DFT results

[r2SCAN] WCoGa8 in Pm-3m: computed band gap Eg = 0.00 eV
[r2SCAN+rVV10] MgTeO3 in P63mc: computed band gap Eg = 4.62 eV
[HSE06] LiAsF6 in R-3: computed band gap Eg = 8.37 eV
[HSE06] wurtzite-stannite Cu2ZnGeS4 in Pmn21: computed band gap Eg = 1.82 eV [lab value: band gap = 2.2 eV (orthorhombic)]
[r2SCAN] Ti2Ni-type Hf2Co, spin polarisation off: computed band gap Eg = 0.00 eV [lab value: Hf2Co (E9_3, Fd-3m): band gap = 0 eV (a metal, no gap)]
[HSE06] Cs2AgAuF6 in I4/mmm: computed band gap Eg = 1.14 eV
[r2SCAN+U+rVV10] Na2MoCl4 in P4/mcc: computed band gap Eg = 3.22 eV
[HSE06] RbNaCu2O4 in P21/m: computed band gap Eg = 2.77 eV
[HSE06] BaP7 in P-1: computed band gap Eg = 1.95 eV
[HSE06] CsH in Fd-3m: computed band gap Eg = 2.40 eV [lab value: CsH (Fm-3m): band gap = 4.4 eV (at zero pressure)]
[HSE06] RbU2O6 in Ima2: computed band gap Eg = 2.89 eV
[HSE06] KBeH3 in C2/m: computed band gap Eg = 5.39 eV
[r2SCAN] LuRhGe in P-62m: computed band gap Eg = 0.00 eV
[HSE06] NbReS2Br2 in Imm2: computed band gap Eg = 0.94 eV
[PBE] Si2O3(SO4) in C2: computed band gap Eg = 5.31 eV
[r2SCAN+rVV10] OsCl4 in I4/mmm: computed band gap Eg = 0.00 eV